Calculated properties

## ZrN (space group Fm-3m, no. 225), cleavage fracture on (210) planes, separated between two adjacent mixed Zr–N layers, originally 1.03 Å apart
PBEsol on rescaled r2SCAN geometries results
remark: not checked against measurements; may be of another magnetic state
relaxed work of separation W_sep in the 1×1 surface cell (both surfaces combined): 4.72 J m⁻²
rigid decohesion energy (sum over both surfaces, no relaxation): 5.50 J m⁻²
maximum traction under rigid separation (estimated at the r2SCAN peak-traction opening): 37.7 GPa

## Ti (space group P6_3/mmc, no. 194), cleavage fracture on (11-20) planes, interlayer spacing 1.47 Å at the cleavage plane
PBEsol on rescaled r2SCAN geometries results
remark: not checked against measurements; a lower magnetic state may have been missed; may be of another magnetic state; in r2SCAN the structure is unstable, or nearly so, even before it's strained
relaxed work of separation W_sep in the 1×1 surface cell (both surfaces combined): 4.18 J m⁻²
rigid decohesion energy (sum over both surfaces, no relaxation): 4.52 J m⁻²

## TaAl3 (space group I4/mmm, no. 139), cleavage fracture on (110) planes, tI8 D0₂₂, separation between atomic planes 1.36 Å apart, Al-only surface opposite a mixed Ta+Al surface
PBEsol on rescaled r2SCAN geometries results
remark: not checked against measurements
relaxed work of separation W_sep in the 1×1 surface cell (both surfaces combined): 4.28 J m⁻²

## Ru (space group P6_3/mmc, no. 194), cleavage along a (0001) plane doped with Sn at Ru sites, Γ_Sn = 3.95 nm⁻² (1 per 4 primitive 2D cells), cell charge q = 0, cleaved between atomic planes spaced by 2.13 Å
r2SCAN+rVV10 on r2SCAN geometries results
remark: not checked against measurements; r2SCAN probably overstates the clean faces' magnetism
energy per unit cross-sectional area to cleave into two relaxed surfaces: 5.07 J m⁻²

## AlN (space group F-43m), cleavage on the (100) plane, with a stepped cut in a cell of 6.18 × 6.18 Å
HSE06 on r2SCAN geometries results
remark: not checked against measurements; may be of another magnetic state; may depend on the slab's thickness
ideal work of separation to form two relaxed surfaces in the most favorable configuration found with r2SCAN: 7.69 J m⁻²

## Cu (space group Fm-3m, no. 225), cleavage along a (111) plane doped with Ag at Cu sites, Ag coverage of the plane 18.09 atoms nm⁻² or 1 per primitive 1×1 cell, no net cell charge, cleavage through a 2.06 Å interlayer gap
r2SCAN+rVV10 on r2SCAN geometries results
remark: not checked against measurements
energy per unit cross-sectional area to cleave into two relaxed surfaces: 2.72 J m⁻²

## ZrC (space group Fm-3m, no. 225), cleavage fracture on (210) planes, separated between two adjacent mixed Zr–C layers, originally 1.05 Å apart
RPBE on rescaled r2SCAN geometries results
remark: not checked against measurements
relaxed work of separation W_sep in the 1×1 surface cell (both surfaces combined): 4.37 J m⁻²
rigid decohesion energy (sum over both surfaces, no relaxation): 5.28 J m⁻²
maximum traction under rigid separation (estimated at the r2SCAN peak-traction opening): 33.4 GPa

## FeAl (space group Pm-3m, no. 221), cleavage fracture on (111) planes, split across an interplanar gap of 0.82 Å, exposing iron on one face and aluminum on the opposite face
RPBE on rescaled r2SCAN geometries results
remark: not checked against measurements
relaxed work of separation W_sep in the 1×1 surface cell (both surfaces combined): 5.55 J m⁻²
rigid decohesion energy (sum over both surfaces, no relaxation): 5.75 J m⁻²
maximum traction under rigid separation (estimated at the r2SCAN peak-traction opening): 32.9 GPa

## Ir (space group Fm-3m), cleavage through a sheet of Ag on Ir sites in the (111) plane, 3.91 Ag per nm² or 1 per 4 primitive cells of the plane, neutral cell, cut between atomic planes 2.22 Å apart
RPBE on rescaled r2SCAN geometries results
remark: not checked against measurements
energy per unit cross-sectional area to cleave into two relaxed surfaces: 3.40 J m⁻²

## HfC (space group Fm-3m, no. 225), cleavage fracture on (110) planes, separated between two adjacent mixed Hf–C layers, originally 1.64 Å apart
RPBE on rescaled r2SCAN geometries results
remark: not checked against measurements
relaxed work of separation W_sep in the 1×1 surface cell (both surfaces combined): 6.71 J m⁻²
rigid decohesion energy (sum over both surfaces, no relaxation): 7.29 J m⁻²
maximum traction under rigid separation (estimated at the r2SCAN peak-traction opening): 44.8 GPa

## NiGe (space group Pnma, no. 62), cleavage fracture on (001) planes, MnP prototype, lattice parameters b < a < c, cut across a 1.00 Å interplanar gap, each side ending in Ge
DFT (r2SCAN) results
remark: not checked against measurements
relaxed work of separation W_sep in the 1×1 surface cell (both surfaces combined): 3.15 J m⁻²
rigid decohesion energy (sum over both surfaces, no relaxation): 3.38 J m⁻²
σ_max of the rigid traction–separation curve: 22.9 GPa
crack opening at the maximum of the traction–separation curve: 0.6 angstrom
rigid separation energy per cut bond: 0.65 eV

## Al2O3 (space group R-3c, no. 167), cleavage fracture on (01-11) planes, corundum-type structure, a corrugated cut whose sides interlock by 0.44 Å, with O outermost on both sides
r2SCAN+rVV10 on r2SCAN geometries results
remark: not checked against measurements; may depend on the slab's thickness
relaxed work of separation W_sep in the 1×1 surface cell (both surfaces combined): 5.09 J m⁻²

## Co (space group P6_3/mmc, no. 194), cleavage fracture on (11-20) planes, interlayer spacing 1.23 Å at the cleavage plane
DFT-PBEsol results
remark: not checked against measurements
relaxed work of separation W_sep in the 1×1 surface cell (both surfaces combined): 5.91 J m⁻²
rigid decohesion energy (sum over both surfaces, no relaxation): 6.09 J m⁻²
σ_max of the rigid traction–separation curve: 37.7 GPa
crack opening at the maximum of the traction–separation curve: 0.56 angstrom
rigid separation energy per cut bond: 0.53 eV

## Cu3Sn (space group Pmmn, no. 59), cleavage fracture on (010) planes, D0ₐ (b < c < a), cut across a 2.14 Å interplanar spacing, both faces terminated by Cu and Sn together
RPBE on rescaled r2SCAN geometries results
remark: not checked against measurements
relaxed work of separation W_sep in the 1×1 surface cell (both surfaces combined): 1.481 J m⁻²
rigid decohesion energy (sum over both surfaces, no relaxation): 1.602 J m⁻²
maximum traction under rigid separation (estimated at the r2SCAN peak-traction opening): 13.2 GPa

## CrSi2 (space group P6_222, no. 180), cleavage fracture on (0001) planes, C40-type structure, split across a 2.10 Å interlayer gap, exposing chromium and silicon on each face
PBEsol on rescaled r2SCAN geometries results
remark: not checked against measurements
relaxed work of separation W_sep in the 1×1 surface cell (both surfaces combined): 4.34 J m⁻²
rigid decohesion energy (sum over both surfaces, no relaxation): 4.64 J m⁻²
maximum traction under rigid separation (estimated at the r2SCAN peak-traction opening): 37.5 GPa

## TiSi (space group Pnma, no. 62), cleavage fracture on (110) planes, FeB-type structure, b < c < a setting, cleaved across a 0.47 Å interplanar gap, Ti-terminated on both faces
PBEsol on rescaled r2SCAN geometries results
remark: not checked against measurements
relaxed work of separation W_sep in the 1×1 surface cell (both surfaces combined): 4.22 J m⁻²
rigid decohesion energy (sum over both surfaces, no relaxation): 4.64 J m⁻²
maximum traction under rigid separation (estimated at the r2SCAN peak-traction opening): 31.8 GPa